Calculated properties

We ran r2SCAN molecular dynamics on a struck B lattice atom in BN (hexagonal BN structure, atom with 3 N neighbours, 192 atoms at 0 K, lattice from r2SCAN+rVV10, recoil direction [-1 0.31 0.69 0.57] (47° from a bond), passing 0.8 Å from the N atom 4.0 Å along the path, one run with a 42.8 eV recoil) and found that its kinetic energy of the primary knock-on atom at 22.73 fs is 1.35 eV, its kinetic energy of the primary knock-on atom at 34.48 fs is 1.24 eV, its kinetic energy of the primary knock-on atom at 50.63 fs is 0.55 eV, its kinetic energy of the primary knock-on atom at 77.72 fs is 0.38 eV, its kinetic energy of the primary knock-on atom at 113.78 fs is 0.79 eV and its kinetic energy of the primary knock-on atom at 172.07 fs is 0.03 eV. We ran r2SCAN molecular dynamics on a recoiling Si atom in SiGe in F-43m (bonded to 4 Ge, 144-atom cell at 0 K, kicked along [-1 0.15 0.55], 46° from pointing at a bonded neighbour, on a line that passes 1.1 Å from the Ge atom 4.5 Å ahead, one trajectory after a recoil of 29.7 eV) and found that its kinetic energy of the primary knock-on atom at 413.19 fs is 0.40 eV, its kinetic energy of the primary knock-on atom at 618.84 fs is 0.19 eV, its kinetic energy of the primary knock-on atom at 929.35 fs is 0.37 eV and its kinetic energy of the primary knock-on atom at 1396.23 fs is 0.11 eV. When a struck Al lattice atom in AlAs in F-43m (single 24.8 eV recoil event, 4 As nearest neighbours, 144-atom supercell at 0 K, initial velocity ~3° from [111] and 3° from the vector to one of those neighbours, aimed to miss the As atom 2.5 Å ahead by 0.1 Å) is calculated with r2SCAN molecular dynamics, the kinetic energy of the primary knock-on atom at 3.4 fs is 23.15 eV, the kinetic energy of the primary knock-on atom at 5.17 fs is 20.00 eV, the kinetic energy of the primary knock-on atom at 7.12 fs is 13.74 eV, the kinetic energy of the primary knock-on atom at 11.09 fs is 0.65 eV, the kinetic energy of the primary knock-on atom at 15.98 fs is 4.60 eV and the kinetic energy of the primary knock-on atom at 24.24 fs is 7.37 eV. When a struck As lattice atom in ordered In0.5Ga0.5As (CuAu-ordered zinc blende structure, bonded to 2 Ga and 2 In, 144-atom cell at 0 K, kicked along [1 -0.15 -0.7], 42° from pointing at a bonded neighbour, on a line that passes 1.1 Å from the As atom 4.2 Å ahead, one trajectory after a recoil of 15.7 eV) is calculated with r2SCAN molecular dynamics, the kinetic energy of the primary knock-on atom at 6.56 fs is 14.89 eV, the kinetic energy of the primary knock-on atom at 8.38 fs is 14.41 eV, the kinetic energy of the primary knock-on atom at 12.11 fs is 13.17 eV, the kinetic energy of the primary knock-on atom at 18.08 fs is 11.09 eV, the kinetic energy of the primary knock-on atom at 26.76 fs is 9.82 eV and the kinetic energy of the primary knock-on atom at 40.39 fs is 8.70 eV.